Simulation summary

## amorphous In-Ga-Zn-O (In:Ga:Zn = 10:1:1), In atom (neighbours O at 2.04, 2.05, 2.10, 2.24 and 2.32 Å; nearest metal In at 3.06 Å; 2.05 Å from the defect) at an O vacancy (charge +2; the missing O was bonded to 2 In and 1 Ga; nearest metals In at 2.0 Å, In at 2.2 Å, Ga at 2.3 Å, In at 3.6 Å and Zn at 3.8 Å)
DFT-r2SCAN results
remark: such values missed their lab check, which had only other elements; a learned potential made the glass; includes a lasting rearrangement of the glass
¹¹⁵In C_Q: -249 MHz
η (EFG): 0.63

## rutile TiO2 with 1 Hf for Ti in 8 formula units, (101) film clamped to the lattice of RuO2, space group P-1
DFT (LDA) results
remark: not checked against measurements; for one orientation of the dopants
calculated band gap: 1.95 eV

## MnP-type WP (Pnma)
r2SCAN+rVV10//rev-vdW-DF2 results
remark: not checked against measurements
formation free energy at 200 °C with harmonic phonons, referenced to solid W and black phosphorus: -0.393 eV per atom
formation free energy at 300 °C with harmonic phonons, referenced to solid W and black phosphorus: -0.390 eV per atom
formation free energy at 400 °C with harmonic phonons, referenced to solid W and black phosphorus: -0.388 eV per atom

## an adlayer of atomic C on Ni-terminated δ-Ni2Si(100) (axes b < a < c), 1.05 nm² cell
rev-vdW-DF2 results
remark: the surface itself rearranges; may be far too high, as forms that rebuild the surface were set aside
electron work function at a surface coverage of 7.6 nm⁻²: 5.07 eV
average Bader charge per adsorbate at a coverage of 7.6 nm⁻²: -1.29 e

## Ir (Fm-3m), [010] step on the (100) surface, unreconstructed, monatomic step, from vicinal (301), terrace width 5.8 Å
DFT-PBEsol results
reduction in step energy per period due to relaxation: 125 meV
number of extra broken bonds per step period relative to the terraces (3.25 Å cutoff): 2
period along the step edge: 3.84 angstrom
h_step: 1.92 angstrom

## fluorinated monoclinic ZrO2(-111), with 18.0 F per nm², etch step *ZrF4 + *O + HF(g) + HF(g) → *ZrF4-F + *O-H + HF(g) (HF splitting its H-F bond over ZrF4 and O, with a second HF as the proton's relay), at a site with one Zr that starts bonded to O at 1.97, O at 1.99, O at 2.24, F at 2.02, F at 2.07, F at 2.16 and F at 2.36 Å, 1.33 nm² cell
r2SCAN+rVV10 results
remark: the surface is metastable, as it has a lower form
zero-point energy term ΔZPE in the reaction barrier from the adsorbed state: -0.07 eV
ZPE correction to the transition-state energy relative to the separated reactants: 0.09 eV
ZPE contribution to E_coads of both molecules before reaction: 0.15 eV
vibrational zero-point energy of the separated products relative to that of the separated reactants: 0.11 eV

## splitting of chemisorbed AlH(CH3)2F into adsorbed Al(CH3)2F and a hydrogen adatom on Al-terminated Al3Ta(110)
r2SCAN+rVV10//rev-vdW-DF2 results
remark: this method puts whole depositions too far uphill
reaction energy at infinite separation of the adsorbed species: 0.11 eV

## the gas-phase dissociation RuH2⁺ (rearranged) → RuH + H⁺
ωB97M-V//ωB97X-D3(BJ) results
remark: not checked against measurements
energy change on dissociation at 0 K: 8.75 eV